{"compound": "interstitial O near the Ge(001)/HfO2 interface", "system": "0.5 Å into the Ge from interface 1, the upper (001) face of Ge against HfO2, bonded to 2 Ge at charge +2, bonded to 1 Ge + 1 Hf at charge -2", "method": "HISS", "remark": "one site in one model; shallow levels aren't counted; includes a wider rearrangement of the stack", "stable charge state q for E_F = E_V (Ge) [e]": 2, "equilibrium charge state at E_F = E_C in Ge [e]": 0.00}
{"compound": "interstitial H near the Ge(001)/Al2O3 interface", "system": "depth 6.8 Å into Ge measured from interface 2, the lower Ge(001) face facing Al2O3, 2 Ge bonding partners at charge +1, 1 Ge at charge -1", "method": "HISS", "remark": "one site in one model; shallow levels aren't counted", "stable charge state q for E_F = E_V (Ge) [e]": 1, "equilibrium charge state at E_F = E_C in Ge [e]": -1}
{"compound": "fluorine–oxygen-vacancy complex in the vicinity of the Ge(001)–GeO2 interface", "system": "0.4 angstroms inside the GeO2 (amorphous) from interface 1", "method": "r²SCAN", "remark": "one site in one model; shallow levels aren't counted", "stable charge state q for E_F = E_V (Ge) [e]": 1, "equilibrium charge state at E_F = E_C in Ge [e]": 0.00}